- silicon (100)-(2×1) surface with one NH₂ group and one hydrogen atom per dimer and the groups lined up on one side of the row, band of the bend of NH bonded to Hf and Si (the higher in wavenumber of 2 such; one mode per cell) at the reacting site after the step N-H* + HfCl4 → N-HfCl3* + HCl, simulation cell of 1.2 nm²: DFT (PBEsol) (remark: not checked against measurements; the product may have lower forms; rough, from few k-points) in-plane IR intensity per cell (x + y) 360 km/mol
- the reaction CCCC* → CCC* + C* on Co/Si-terminated CoSi(100): RPBE//rev-vdW-DF2 (remark: the surface itself rearranges) E_a from the adsorbed reactant 1.29 eV